Simulation summary

## tetragonal Pt4Pd6LiCu (I4/mmm)
r2SCAN+rVV10 results
mean density of states in a window of roughly ±0.4 eV centred on E_F: 1.214 states/eV per atom

## orthorhombic Y2ZrScP2 (Immm)
DFT (PBEsol) results
mean density of states in a window of roughly ±0.4 eV centred on E_F: 0.978 states/eV per atom
maximum zone-centre phonon frequency ω_max of the modelled cell: 290.9 cm-1
energy of mixing ΔE_mix (reference states: YScP and YZrP, both in space group I4/mmm): 18.28 meV atom⁻¹

## tetragonal ZrSc7As4 (I-42m)
SOGGA results
mean density of states in a window of roughly ±0.4 eV centred on E_F: 0.768 states/eV per atom

## hexagonal MoPt3 (P63/mmc)
DFT (PBEsol) results
mean density of states in a window of roughly ±0.4 eV centred on E_F: 0.812 states/eV per atom

## HfTi2C2 (Immm)
DFT (PBEsol) results
mean density of states in a window of roughly ±0.4 eV centred on E_F: 0.504 states/eV per atom
maximum zone-centre phonon frequency ω_max of the modelled cell: 652.0 cm-1

## tetragonal CaAu2In (I4/mmm)
HSE06 hybrid DFT results
mean density of states in a window of roughly ±0.4 eV centred on E_F: 0.318 states/eV per atom

## monoclinic TaSn3S5Te2Se (Pm)
rVV10 results
mean density of states in a window of roughly ±0.4 eV centred on E_F: 0.289 states/eV per atom
VRH shear modulus G: 13.75 GPa
Young's modulus E in the Hill approximation: 35.67 GPa
maximum zone-centre phonon frequency ω_max of the modelled cell: 353.4 cm-1
energy of mixing ΔE_mix (reference states: TaSn3S5Se3 and TaSn3S5Te3, both in space group Pm): 4.218 meV atom⁻¹
ν_VRH: 0.297

## orthorhombic BaRh2GaP (Fmm2)
r2SCAN+D3(BJ)-ATM+SOC results
mean density of states in a window of roughly ±0.4 eV centred on E_F: 0.271 states/eV per atom

## tetragonal CaCdGe (P4/nmm)
HSE06 hybrid DFT results
mean density of states in a window of roughly ±0.4 eV centred on E_F: 0.145 states/eV per atom

## CrSe2 (Pa-3), on the lattice of CrS2
DFT (PBEsol) results
mean density of states in a window of roughly ±0.4 eV centred on E_F: 0.399 states/eV per atom
spin polarisation near the Fermi level: -84.66 %
maximum atom-resolved spin moment: 1.980 Bohr magnetons

## tetragonal MoFe2ScN (P4/mmm)
TM results
mean density of states in a window of roughly ±0.4 eV centred on E_F: 0.762 states/eV per atom
maximum atom-resolved spin moment: 1.897 Bohr magnetons

## 4Hb-TaS2, +1% biaxial strain in the (0001) plane
MVS results
mean density of states in a window of roughly ±0.4 eV centred on E_F: 0.520 states/eV per atom